Calculated properties

## bare Al(111) surface, reaction C5H5* → C5H4* + H* (ligand's decomposition on a metal; following CpH → C5H5* + H), slab model with a 1.10 nm² lateral cell
r2SCAN+rVV10 results
TS bond length of the C–H bond that is cleaved: 1.74 Å
lower bound on ν‡ (imaginary mode, absolute value): 1136 cm^-1

## otherwise clean InAs(110), reaction C2H5* + H* → C2H6(g) (recombinative desorption) at two bonded surface atoms (In-C2H5 and As-H), 1.57 nm² cell
r2SCAN+rVV10 results
R(C-H) in the transition-state geometry, new bond: 1.64 Å
TS bond length of the In–C bond that is cleaved: 2.36 Å
TS bond length of the As–H bond that is cleaved: 1.81 Å
lower bound on ν‡ (imaginary mode, absolute value): 1174 cm^-1